DFT results

* AlGaScN3 (space group I4mm, #107): PBEsol (remark: doubtful) static dielectric constant κ 63.6
* PdSc3C (space group I4/mcm, #140): r2SCAN formation energy from the elements -0.72 eV atom⁻¹
* TaScCa2O6 (space group P4/mmm, #123): PBEsol (remark: without LO-TO splitting) maximum zone-center phonon frequency (no LO-TO splitting) 882 1/cm
* Bi4Sc6SeS (space group C2/m, #12): LDA V/N 22.7 Å³/atom
* GaZnTiTa (space group I-4m2, #119): HSE06 (remark: without LO-TO splitting) maximum zone-center phonon frequency (no LO-TO splitting) 273 1/cm
* PtZrHfTeS5 (space group Cm, #8): rVV10 DOS within ~0.4 eV of EF 0.357 states/eV per atom, excess enthalpy over a mechanical mixture of Cm HfZrPtS6 and Cm HfZrPtTe6 10.29 meV atom⁻¹
* AlPdTi (space group P63/mmc, #194): HSE06 V/N 15.1 Å³/atom
* Ga5N2P3 (space group R3m): PBEsol minimum optical phonon frequency ω_min at the Γ point (imaginary modes negative) 57.79 1/cm